First-principles data

r²SCAN, from the optical spectrum predicts that Er₅Ge₃C (P6₃/mcm, no. 193) has a plasma frequency ω_p of the free electrons of 2.03 eV.

r²SCAN, from the optical spectrum predicts that In₅Au₂Mg₄ (P2/m, no. 10) has a plasma frequency ω_p of the free electrons of 6.47 eV.